Simulation summary

We ran transition-state theory on r²SCAN+rVV10 on the etch step (*O)2SiF2 + H2O(g) → (*O)SiF2(OH) + *OH (H2O breaking the Si-O back bond; once the site has reacted with 1 HF) on low quartz SiO2(10-10) with 7.6 vicinal silanols per square nanometre (1.31 nm² cell) (remark: this method missed its lab check on barriers; a higher saddle may lie on the way) and found that its log10 of the reaction rate per free site in s⁻¹ from the gas phase at 1 Torr and 250 °C is -3.6, its log10 of the reaction rate per free site in s⁻¹ from the gas phase at 1 Torr and 600 °C is -1.5, its log10 of the rate constant in s⁻¹ for reaction from the adsorbed state at 25 °C is -8.4, its log10 of the rate constant in s⁻¹ for reaction from the adsorbed state at 250 °C is 0.2 and its log10 of the rate constant in s⁻¹ for reaction from the adsorbed state at 600 °C is 4.8.
When an O atom (bonded to 3 Ga and 1 Zn at 1.90 to 2.05 Å) in non-crystalline Ga-Zn oxide of metal composition Ga:Zn = 2:1 (defect-free, quenched sample 4) is calculated with HSE06 on r²SCAN geometries (remark: such values missed their lab check; a learned potential made the glass), the ¹⁷O quadrupole coupling C_Q (eQV_zz/h) is 2.06 MHz.
When an N atom (in C4H12HfN2; bonded to 2 C and Hf, and to Ga of the surface) of the adsorbed product of the step O-H* + O-Hf(NMe2)3* → (O)2Hf(NMe2)2* + HNMe2 (earlier: Hf(NMe2)4 binds at O-H and loses NMe2 as HNMe2) on amorphous InGaZnO4 with 6.9 OH per nm² (coverage 0.86 per nm²) is calculated with HSE06 ΔSCF on r²SCAN+rVV10 geometries (remark: its lab check passed, but had no case like this; one small patch, and a learned potential made the glass; the surface is metastable, as it has a lower form; the product may have lower forms), the N 1s binding energy (referenced to the vacuum level of the adsorbate-free surface, calibrated to one measured line) is 403.27 eV.
We ran rev-vdW-DF2 on the reaction MoO2Cl2* + SiI3* → MoO2Cl* + SiClI3* on Si-terminated Mo5Si3(110) (remark: this method missed its lab check; close to its periodic image, so may depend on the cell's size; the barrier may be far too high, as the top wasn't joined to the reactant; no saddle, as the path falls straight to the products) and found that its energy barrier of the proposed pathway from the isolated adsorbed reactants is 0.52 eV.
When an O atom (bonded to 1 In and 2 Zn; to 1 In and 3 Zn without the defect; 2.70 Å from the defect) at interstitial H (charge -1; as H on metal; nearest metals Zn at 1.6 Å, Zn at 1.7 Å, Zn at 2.8 Å, Zn at 2.8 Å and Ga at 3.0 Å) in a-In–Ga–Zn–O with cation ratio In:Ga:Zn = 2:1:3 is calculated with r2SCAN meta-GGA (remark: such values missed their lab check; a learned potential made the glass; usually not the lowest form at this charge), the ¹⁷O quadrupole coupling C_Q (eQV_zz/h) is 3.94 MHz and the asymmetry η_Q of the quadrupole coupling tensor is 0.22.
We ran RPBE ΔSCF on r²SCAN+rVV10 geometries on a surface Ru atom (bonded to 9 Ru, and to C of the adsorbate; 1.2 Å below the adsorbate-free surface's top heavy atom) beside reacted ZnMe2 (split into CH3Zn (on Ru) and CH3 (on Ru)) on O-precovered Ru(0001) (0.25 ML, hcp sites, 2×2) (coverage 0.99 per nm²) (remark: its lab check passed, but had no case like this; other products may be lower) and found that its BE(Ru 3d5/2) relative to the Fermi edge with single-line experimental calibration is 279.64 eV and its Ru 3d5/2 CLS relative to the substrate component is -0.36 eV.
We ran PBEsol on HSE06 geometries on Mn replacing Ti (Mn_Ti) in rutile TiO2 (#136) (charge -2, spin 5/2, about D2h symmetry) and found that its sum of Mn atomic spin populations is 4.19 electrons, its sum of O atomic spin populations is 0.28 electrons and its sum of Ti atomic spin populations is 0.53 electrons.
When F⁻-induced Ge–O bond scission in the GeO2 model cluster Ge(OH)3-OGe(OH)3 in water (no further explicit waters, etchant at 1 mol/L, associative path) is calculated with r²SCAN-D4/SMD//B3LYP-D4 (remark: this method missed its lab check; with so few waters the separated reactants lie too high, so the etchant seems too reactive), the free energy of the pre-reaction complex with respect to the isolated reactants at 25 °C is -72.6 kJ/mol, the G_rel of the 1st TS (forming Ge–F bond, 25 °C, zero at separated reactants) is -67.6 kJ/mol, the free energy ΔG of the reaction intermediate referenced to infinitely separated reactants (adduct, 25 °C) is -91.0 kJ/mol and the Gibbs free energy of the product complex relative to the separated reactants at 25 °C is -44.8 kJ/mol.
We ran rev-vdW-DF2 on atomic nitrogen incorporated interstitially just below the Si-terminated (10-12) facet of NbSi2 (1.0 N atoms/nm², most stable site 2.15 to 4.3 Å deep) and found that its maximum host-atom displacement Δr_max is 0.42 Å and its energy cost of distorting the host lattice is 1.30 eV.
When a Zn atom (bonded to 4 O; 3.25 Å from the defect) at interstitial H (charge -1; as a hydroxyl; nearest metals Ga at 2.3 Å, Ga at 2.4 Å, In at 2.8 Å, In at 2.8 Å and Zn at 2.9 Å) in a-In–Ga–Zn–O with cation ratio In:Ga:Zn = 1:1:2 is calculated with LAK on r²SCAN geometries (remark: such values missed their lab check; a learned potential made the glass; it may ionize in a larger cell; metals trap two of the electrons, and in HSE06 such forms are almost never as stable as charge +1; includes a lasting rearrangement of the glass), the ⁶⁷Zn quadrupole coupling C_Q (eQV_zz/h) is 12.0 MHz.
When a germanium vacancy close to the Ge(001)/SiO2 interface (0.8 Å into the Ge from interface 1, at a site bonded to 2 Ge + 2 O) is calculated with HISS (remark: one site in one model; includes a wider rearrangement of the stack; the carrier is trapped on other atoms nearby; not converged with the cell's size; the same calculation in HSE06 missed its lab check), the E_t − E_v (0/-1), Ge is 0.40 eV.
We ran LAK on r²SCAN geometries on an O atom (bonded to 1 Ga and 2 Zn; to 1 Ga and 3 Zn without the defect; 3.71 Å from the defect) at an O vacancy (charge +2; the missing O was bonded to 3 Zn; nearest metals Zn at 1.8 Å, Zn at 1.9 Å, Ga at 3.0 Å, Ga at 3.1 Å and Ga at 3.2 Å) in non-crystalline Ga-Zn oxide of metal composition Ga:Zn = 1:2 (remark: such values missed their lab check; a learned potential made the glass; includes a lasting rearrangement of the glass; the sign means little, as η is near 1) and found that its ¹⁷O quadrupole coupling C_Q (eQV_zz/h) is -3.19 MHz.